Sc4S (R-3m) / r²SCAN+D3(BJ) / density of states within about 0.2 eV of the Fermi level: 1.211 states/eV per atom
rhombohedral Al5InP6 (#146) / SCAN / electron effective mass: 0.33 electron masses